crystal	space group	system	method	remark	result
NbWO4	Cmmm	(010) surface, 10.7 Å film	DFT-PBE	-	work function 4.65 eV
Fe2Ni	I4/mmm	Cr substituting for Fe, under -2% of biaxial strain in the (001) plane, 25% Cr	PW91	doubtful	density of states within about 0.4 eV of the Fermi level 1.053 states/eV per atom; spin polarisation near the Fermi level -33.54 %; net spin moment of the cell 5.182 μB; largest spin moment on one atom 2.278 μB
HfPtSi	F-43m	neutral v_Si defect, 24-atom supercell, referenced to the pure elements	DFT-PBE	-	formation energy 3.45 eV
SnGeSb4Te8	Cm	-	PBE+D3(BJ)	-	lattice constant a 27.33 Å; lattice constant b 4.276 Å; lattice constant c 7.416 Å; density 6.540 g/cm³; mean distance to the nearest neighbour 2.976 Å; β of the conventional cell 95.30 °